Calculated properties

FeIn2Se3S (space group P1) was studied in r²SCAN+rVV10, where its energy of formation equals -0.62 eV per atom.

orthorhombic Ni3EuSm4C (space group Pmmn) was studied in r2SCAN meta-GGA, where its energy of formation equals -0.26 eV per atom.

cubic Zn4TcZr (space group F-43m) was studied in r2SCAN meta-GGA, where its energy of formation equals -0.33 eV per atom.

SnGeSi2 (space group R32) (no spin) was studied in r2SCAN meta-GGA, where its energy of formation equals 0.06 eV per atom.

SnRu2Se4 (space group C2/m) was studied in r²SCAN+rVV10, where its energy of formation equals -0.29 eV per atom.

tetragonal Os3MnLi (space group P4/nmm) was studied in r2SCAN meta-GGA, where its energy of formation equals 0.09 eV per atom.

Within r2SCAN meta-GGA, orthorhombic HfScSi (space group Pmc21) is found to have an energy of formation of -0.60 eV per atom.

Within r2SCAN meta-GGA, ScTi2N2 (space group Immm) is found to have an energy of formation of -1.70 eV per atom.

Within HSE06 hybrid DFT, monoclinic RuPdYO5 (space group P21/c) is found to have an energy of formation of -1.66 eV per atom.

Within r2SCAN meta-GGA, trigonal AlBe2O2N (space group P-3m1) is found to have an energy of formation of -2.41 eV per atom.

monoclinic GeSi2O6 (space group C2) was studied in r2SCAN meta-GGA, where its energy of formation equals -2.59 eV per atom.

orthorhombic Sc2MgSiO6 (space group Pbcm) (non-spin-polarized) was studied in r²SCAN+U, where its energy of formation equals -3.44 eV per atom.

Within r²SCAN+rVV10, hexagonal Sn3CuAs5 (space group P63/mmc) is found to have an energy of formation of 0.12 eV per atom.

Sr3Nb2CS4 (space group P63/mmc) was studied in r2SCAN meta-GGA, where its energy of formation equals -1.54 eV per atom.

Y3HfPt4SnBi3 (space group P-43m) was studied in r2SCAN meta-GGA, where its energy of formation equals -1.09 eV per atom.

orthorhombic ZrErSbO5 (space group Pbca) (non-spin-polarized) was studied in r²SCAN+rVV10, where its energy of formation equals -3.12 eV per atom.